DFT results

RPA@r²SCAN predicts that Ir3Rh5 [#123] has a formation energy of 0.0 eV/atom.
PBEsol predicts that O6PbSn2Sr [#121] has an onset of strong absorption (10 per μm) of 3.407 eV, a reflectance at 589 nm of 18.78 %, a refractive index at 589 nm of 2.530, an extinction coefficient at 589 nm of 0.004, a refractive index at 193 nm of 1.957 and an extinction coefficient at 193 nm of 1.339.
r²SCAN gives GeSc2Se4 [#227] a lattice constant a of 11.31 Å, a density of 4.388 g/cm³ and a mean distance to the nearest neighbour of 2.667 Å.
r²SCAN predicts that Al2Co2IrMn2Pt [#74] has a magnetic moment of 1.2 μB/atom.
r²SCAN predicts that NiO2Rb3 [#136] (+0.75% uniaxial strain along [110]) has a density of states within about 0.4 eV of the Fermi level of 0.466 states/eV per atom, a spin polarisation near the Fermi level of -99.94 %, a largest spin moment on one atom of 0.799 μB, an energy relative to the unstrained cell of 34.28 meV/atom and a uniaxial stress, positive in tension of 0.594 GPa.
vdW-DF2 gives Fe2Se6Sr [#162] (at 1 GPa) (remark: doubtful: the cells may differ in a second way, such as a distortion that only some of them made, so their differences needn't come from the stated change) a density of states within about 0.2 eV of the Fermi level of 0.715 states/eV per atom, a spin polarisation near the Fermi level of -50.71 % and a largest spin moment on one atom of 1.648 μB.
PBEsol+DMFT predicts that Al4Fe2IrRh [#123] (on the lattice of Ti4Fe2IrRh) has a calculated band gap of 0.0 eV.
SCAN+rVV10 predicts that As2O3 [#160] (-2% uniaxial strain along [1-100]) has a hole mass (harmonic mean over directions) of 1.035 m_e, an energy relative to the unstrained cell of 2.965 meV/atom and a uniaxial stress, positive in tension of -2.564 GPa.
PET-OMAD-S (machine-learned potential) predicts that CSi6Sn3 [#44] has a bulk modulus of 78 GPa.
PBEsol predicts that Br6NbV [#225] (at 2 GPa) has a density of states within about 0.2 eV of the Fermi level of 0.633 states/eV per atom, a spin polarisation near the Fermi level of -23.24 % and a largest spin moment on one atom of 2.182 μB.
PBEsol gives Co3Hf2NiSi4 [#115] a lowest optical phonon at the zone centre (negative if imaginary) of 89.48 cm⁻¹.
r²SCAN predicts that Mo2S4V [#12] (-1.2% uniaxial strain along [001]) has a magnetic moment of 0.4 μB/atom.
rVV10 gives C12H12Cl4N2Pd [#2] a formation energy of -0.3 eV/atom.
MS-PBEl gives Cu3Mo2 [#129] (on the lattice of Ta2Cu3) (remark: doubtful) a reflectance at 589 nm of 56.65 %, a refractive index at 589 nm of 3.011 and an extinction coefficient at 589 nm of 3.420.
PET-MAD-S 1.6+D3(BJ) (machine-learned potential) predicts that K2Na2PoSe [P4/nmm] has an elastic constant C44 of 8.11 GPa, a Poisson's ratio (Hill average) of 0.291, a longitudinal speed of sound in a polycrystal of 3.035 km/s, a transverse speed of sound in a polycrystal of 1.649 km/s and an elastic Debye temperature of 173.3 K.
GAM gives SrTe3 [#113] an elastic Debye temperature of 118.0 K.
PBEsol+DMFT gives Al4Gd2NiSi2 [#139] a largest lasting moment of a d shell in the paramagnet of 0.006 μB, a largest instantaneous moment of a d shell of 0.951 μB and a mass enhancement of the quasiparticles of 1.013.
PBEsol+DMFT gives AsPdPt2Te [#11] (on the lattice of PdNi2AsTe) a calculated band gap of 0.0 eV.
r²SCAN+SOC gives Ni3Sb2 [Ibam] (+2% biaxial strain in the (001) plane) a density of states within about 0.2 eV of the Fermi level of 0.434 states/eV per atom.
OFR2 predicts that Co2Ga3 [P-3m1] has a volume of 13 Å³/atom.
r²SCAN gives Au3Mg4 [#139] a volume of 18 Å³/atom.
HSE06+D3 predicts that Nb2Te9 [#15] has a density of 6.191 g/cm³, a mean distance to the nearest neighbour of 2.744 Å, a lattice constant a of 11.58 Å, a lattice constant b of 13.86 Å, a lattice constant c of 8.958 Å and a β of the conventional cell of 95.40 °.
PBEsol gives GaNiTa [#189] a formation energy of -0.4 eV/atom.
PBEsol gives Bi3H4MnNS6 [#146] an electron effective mass of 0.39 m_e.